crystal & symmetry & functional & bulk modulus [GPa] \\
\hline
SnGe$_2$SiSe$_4$S$_4$ & #3 & PET-OMat-S (machine-learned potential) & 15 \\